Computed values

near-interface Ga dangling bond (three N neighbours) with an extra S, SiO₂ on polar-face GaN, 0.7 Å inside GaN from interface 1, SiO₂/GaN on the (0001) Ga face; TASK (remark: one site in one model; one charge is only metastable; a lower structure may be missing; the passivant also bonds to other atoms; the same calculation in HSE06 missed its lab check); E_t − E_v (+2/+1), GaN -0.92 eV
cubic yttrium sesquioxide (space group Ia3̄), missing O atom neighboring a Ge substitutional on Y, charge 0, spin 1/2, on the Y site with 6 O at a mean 2.28 Å, about C1 symmetry, nucleus: O with 1 Ge at 1.92 Å and 3 Y at 2.32 to 2.43 Å, 1.92 Å from the atom with the most spin; r²SCAN on HSE06 geometries (remark: this charge is never the stable one); quadrupolar coupling constant χ of oxygen-17 -3.01 MHz; ∫(ρ↑ − ρ↓) dV over the atom's Voronoi cell 0.044 electrons
gas-phase protolysis TaH3Cp2 + N2H4 → TaH2(NH2NH)Cp2 + H2; r²SCAN-D4//ωB97X-D3(BJ) (remark: the same calculation in ωB97M-V missed its lab check on activation energies; part of the path wasn't followed, so the barrier may be higher); Δ‡H at 298 K (singlet PES, referenced to separated reactants) 181.8 kJ/mol
the reaction Mo(CH2CHCHCH2)(CH2CHCCH2)* → Mo(CH2CHCHCH2)* + CH2CHCCH2* on Mo(110) precovered with 8.0 O per nm², 1.12 nm² cell; r²SCAN+rVV10//rev-vdW-DF2 (remark: the same calculation in rev-vdW-DF2 missed its lab check on clean surfaces' barriers; the layer rearranges into a higher form than its reference, and a lower one may exist; DFT didn't follow the whole path); activation energy from the adsorbed reactant 1.36 eV; E_a,rev (from separately adsorbed products) 1.30 eV
alpha-aluminum(III) oxide (space group R3̄c), Zn substitutional on Al neighboring a Zn substitutional on Al, charge +1, spin 3/2, about C1 symmetry, nucleus: Zn with 6 O at 1.92 to 2.08 Å, part of the defect, 1.99 Å from the atom with the most spin; PBEsol on HSE06 geometries (remark: the ground state is unsure); zinc-67 nuclear quadrupole coupling constant (NQCC) -10.2 MHz; ∫(ρ↑ − ρ↓) dV over the atom's Voronoi cell 0.175 electrons
near-surface diffusion of F deeper into Si/Ti-terminated Ti₅Si₃(0001), most weakly bound atom of a 4.2 atoms/nm² F adlayer (2 per cell), the rest remaining adsorbed, from its most stable subsurface site within 2.15 Å of the surface to its most stable site at a depth of 2.15–4.3 Å; BEEF-vdW + harmonic transition-state theory on rescaled rev-vdW-DF2 geometries and vibrations (remark: not checked against measurements; run without spin, though it may be magnetic); log₁₀ rate constant (s⁻¹) at 200 °C -4.4; log₁₀ rate constant (s⁻¹) at 300 °C -1.4; log₁₀ rate constant (s⁻¹) at 400 °C 0.7
bilayer of H-WSTe (Te-W-S from the bottom) on H-WSTe (S-W-Te from the bottom) in AbA BaB stacking, registry given bottom first, anions in caps; rev-vdW-DF2 (remark: not checked against measurements); ω_shear (rigid layers) 18.7 1/cm; interlayer breathing frequency ω_LB in the rigid-layer model 26.2 1/cm
defect complex of an oxygen vacancy and an added fluorine atom near the a-La₂O₃/a-SiO₂ heterointerface, a-La₂O₃ side of interface 1, d = 6.1 Å; HISS (remark: one site in one model; a metastable level in HSE06; includes a wider rearrangement of the stack; the same calculation in HSE06 missed its lab check); trap energy E_T − E_V for the +2/+1 transition, with respect to the a-La₂O₃ valence band 1.24 eV
interfacial O-vacancy–NH complex at the orthorhombic Hf₀.₅Zr₀.₅O₂(100)/amorphous SiO₂ interface, in o-Hf₀.₅Zr₀.₅O₂, 0.3 Å away from interface 1; r²SCAN (remark: one site in one model; the passivant doesn't stay bonded at the defect; includes a wider rearrangement of the stack; its depth differs with its charge; not checked against measurements); binding energy (positive if bound) relative to a free NH radical (Fermi level at the VBM of orthorhombic Hf0.5Zr0.5O2) 5.10 eV
4H-carborundum (space group P6₃mc), Ca substitutional on Si, 4H polytype, charge -1, spin 1/2, on the quasi-cubic site of Si, about Cs symmetry, nucleus: C with 4 Si at 1.87 to 1.89 Å, 2.91 Å from the atom with the most spin, mean of 2 alike; r²SCAN on HSE06 geometries (remark: in a test radical the isotropic part was over 25% off the all-electron value); isotropic ¹³C hyperfine coupling constant 4.17 MHz; dipolar part of the ¹³C hyperfine interaction, (A∥ − A_iso)/2 1.74 MHz
α-cristobalite SiO2(101) with 4.9 single silanols per nm², band of the Si-O stretch of O bonded to Hf and Si (mixed with the O-C stretch of CH3 bonded to O; one mode per cell) at the reacting site after the step O-H* + Hf(OMe)4 → O-Hf(OMe)3* + MeOH, 1.6 nm² cell; r²SCAN+rVV10 (remark: not checked against measurements; the product may have lower forms); out-of-plane IR intensity per cell 540 km/mol
amorphous multicomponent oxide with In, Ga and Zn cations in a mole ratio of 2:1:3, O atom (neighbours Ga at 1.88 Å (which has 5 O), In at 2.19 Å (6 O), In at 2.22 Å (6 O), In at 2.29 Å (6 O)), quenched structure 5, no defects, broadening of 1 eV, energy axis shifted so the ZnO peak matches experiment; r²SCAN with half a core hole (remark: not checked against measurements; a learned potential made the glass); O K-edge XAS peak cross-section (1st of 3 peaks) 1.08 Mb; O K-edge absorption cross section at the 2nd of 3 peaks 0.68 Mb; photoabsorption cross-section σ at the 3rd of 3 O K-edge peaks 1.10 Mb
carbon (space group Fd3̄m), Na on an interstitial site at the Shockley partial with a 90° angle between Burgers vector and dislocation line, Burgers vector 1/6⟨112⟩, line along ⟨110⟩, glide plane (111), core structure: glide set, with the double-period reconstruction, one defect per 10.1 Å of line; HSE06 on r²SCAN geometries (remark: the same calculation in r2SCAN missed its lab check in Si); segregation energy to the dislocation with E_F at VBM + 0.01 eV, sign chosen so that positive means attraction 7.09 eV; segregation energy to the dislocation with E_F at VBM + 4.81 eV, sign chosen so that positive means attraction 9.58 eV
Ni at the Rh Σ3 (111)[11̄0] symmetric tilt GB (fcc), one segregated atom for every 0.75 nm² of boundary; r²SCAN (remark: only its sign was checked against measurements; the host has moments that may be an artifact); Δ(2γ_int) per solute atom in the Rice-Wang model, solute at its most stable site on either fracture surface (negative = embrittling) -0.18 eV; change in the Griffith work of interfacial separation due to the solute (most stable site on either fracture surface) -0.04 J/m^2
L12 Al₃Sc Σ5 (310)[001] symmetric tilt boundary with Ag replacing Al, areal solute density 0.95 atoms/nm²; GGA-PBEsol (remark: not checked against measurements); segregation energy from the same sort of site in bulk Al₃Sc (negative if bound) at the most stable site -0.51 eV
wurtzite aluminium nitride (space group P6₃mc), W substitutional on Al, charge 0, spin 3/2, about Cs symmetry, nucleus: Al with 4 N at 1.88 to 1.89 Å, 3.23 Å from the atom with the most spin; DD-PBE0 on HSE06 geometries (remark: the ground state is unsure; the isotropic part lacks core polarization); ²⁷Al isotropic hyperfine coupling constant 14.5 MHz; ²⁷Al anisotropic hyperfine constant b (A∥ = a + 2b) 1.10 MHz
zinc blende aluminum monophosphide (space group F4̄3m), Se substitutional on P; DD-RSH-CAM (remark: a further charge may be stable; this method missed its lab check); maximum stable charge state, q_max 1 e; lower limit of the stable charge states 0.00 e
hexagonal gallium mononitride, Zn substitutional on Ga neighboring a Zn substitutional on Ga, charge 0, spin 1, about Cs symmetry, nucleus: Ga with 4 N at 1.92 to 1.97 Å, 3.3 Å from the atom with the most spin; HSE (remark: probably depends on the cell's size; the isotropic part lacks core polarization); smallest-magnitude principal value of the ⁶⁹Ga hyperfine tensor -18.1 MHz; middle principal value of A(⁶⁹Ga) by magnitude -19.5 MHz; ⁶⁹Ga principal hyperfine coupling constant (largest in magnitude) -20.4 MHz
amorphous Ga-Zn oxide (Ga:Zn = 2:1), O atom (bonded to 2 Ga and 1 Zn; 2.87 Å from the defect) at an O vacancy holding one H (charge -1; as H on metal; the missing O was bonded to 3 Ga; nearest metals Ga at 1.5 Å, Ga at 2.0 Å, Zn at 2.7 Å, Ga at 2.8 Å and Zn at 3.4 Å); LAK on r²SCAN geometries (remark: such values missed their lab check; a learned potential made the glass; metals trap two of the electrons); ¹⁷O C_Q 4.90 MHz
Al_Si at the (114)[11̄0] symmetric tilt grain boundary in C11b MoSi₂, one segregated atom for every 0.81 nm² of boundary; GGA-PBEsol (remark: not checked against measurements; the fracture surfaces are metastable); Δ(2γ_int) per solute atom in the Rice-Wang model, solute at its most stable site on either fracture surface (negative = embrittling) -0.09 eV
gas-phase dissociation NbF5(SMe2) → NbF4(SMe2) + F; ωB97M-V//ωB97X-D3(BJ) (remark: not checked against measurements); energy required to break the bond at T = 0 K 5.29 eV
rhodium aluminide (space group Pm3̄m), Mg substitutional on Al; r²SCAN; partial charge on magnesium from Bader analysis 1.61 e; μ(Mg) 0 μ_B; Ω_rel 1.8 Å3; shortest magnesium-rhodium distance 2.62 Å; shortest magnesium-aluminum distance 2.97 Å
bare W(100) slab, one impact of a neutral 25 eV He atom, 0 K slab, normal-incidence trajectory whose line lies 1.81 Å and 1.89 Å from two W atoms at the top, taken at the projectile's force maximum; r²SCAN molecular dynamics (remark: the total energy wasn't well conserved; one trajectory, not a mean); projectile kinetic energy 0.74 eV
amorphous MgAl2O4, one Ne atom, at one cell's lowest site, centred 2.33 Å from the nearest atom of the undisturbed glass, closest contact Ne to O 2.49 Å, at rest; r²SCAN+rVV10 (remark: a learned potential made the glass); Bader atomic charge Q(Ne) -0.06 e; displacement of the most displaced atom of the amorphous host 0.19 Å; glass strain energy 0.09 eV
zirconium boride (space group P6/mmm), interstitial Os atom; r²SCAN (remark: not checked against measurements; may not be converged with the cell's size; it pushes an atom of B off its site); solution energy of Os relative to bulk Os 9.28 eV
monoclinic zirconium(IV) oxide, Cr substitutional on Zr, charge +1, spin 1/2, about C1 symmetry, nucleus: Zr with 7 O at 2.06 to 2.31 Å, 3.33 Å from the atom with the most spin; HSE (remark: hardly checked against measurements for such a metal; the isotropic part is numerically unsure by about 3 MHz; the isotropic part lacks core polarization); smallest-magnitude principal value of the ⁹¹Zr hyperfine tensor -8.10 MHz; A(⁹¹Zr) principal value (middle in magnitude) -8.53 MHz; ⁹¹Zr principal hyperfine coupling constant of largest magnitude -11.4 MHz
O₃(a) → O₂(a) + O(a) on the Ir(211) surface with a preadsorbed oxygen density of 9.1 atoms/nm², 1.09 nm² of surface per periodic cell; harmonic transition-state theory on rev-vdW-DF2 (remark: this method missed its lab check on clean surfaces' barriers; the layer has a lower arrangement that the search missed; the layer rearranges into a higher form than its reference, and a lower one may exist; the search may have missed a lower arrangement of the layer; any barrier to entering the layer is left out; no saddle, as the path falls straight to the products); log10 of the reactive sticking probability at 300 °C, assuming no blocking by the layer 0.0
clean (0001) surface of ruthenium, band of the in-plane vibration of H bonded to three Ru (mixed with the up-and-down vibration of H bonded to three Ru; the higher in wavenumber of 2 such; 3 modes per cell) at the reacting site before the step SiH2* → SiH* + H* (earlier: SiH4 dissociates at its bond to H, then the fragment gives H to the face), cell covering 1.0 square nanometres; GGA-PBEsol (remark: not checked against measurements; one H had left the Si atom beforehand, which the equation doesn't show); out-of-plane IR intensity per cell 1.5 km/mol
FE PbZr₀.₅Ti₀.₅O₃ (tetragonal, P4mm, (001) orientation) between the O-terminated (101) faces of two IrO₂ electrodes shorted together, 11 cation planes thick, ending in (Zr,Ti)O2, ordered alloy, rutile IrO2 strained to fit the film, abrupt single-domain model; LDA on r²SCAN+rVV10 geometries (remark: not checked against measurements; the electrode is strained by up to 5.9%; an electrode reconstructed); out-of-plane E-field in the film (negative if depolarizing) -5.0 MV/cm
adsorbed Zn monomer at a type-B step (triangular microfacet) on Pd(111); transition-state theory on r²SCAN+rVV10 with PBEsol's prefactor (remark: this method missed its lab check on barriers; the slab's magnetism may be an artefact; only a scale, as the barrier is under 3 kT); rate constant k(250 °C) per path for terrace hops 1.1e+11 s⁻¹; rate constant k(400 °C) per path for terrace hops 2.1e+11 s⁻¹
Al(C₂H₅)₂* + RuCl₄* → Al(C₂H₅)₂Cl* + RuCl₃* step on the (110) surface of RuAl with mixed Al/Ru termination; rev-vdW-DF2 (remark: this method missed its lab check); transition-state energy relative to the separately adsorbed reactants 0.51 eV
hydroxyl-terminated bixbyite In₂O₃(111) with 3.4 bridging OH groups per square nanometer, surface O atom (bonded to 3 In; accepting an H bond from N; 0.4 Å below the adsorbate-free surface's top heavy atom) beside reacted Hf(NEtMe)4 (turned into C12H33HfN4 (with H from the slab, on O)), surface concentration Γ = 0.56 nm⁻²; r²SCAN on r²SCAN+rVV10 geometries (remark: other products may be lower); ground-state q_Bader(O) -1.26 e; QTAIM charge of O in the presence of the core hole, including the hole's charge -0.81 e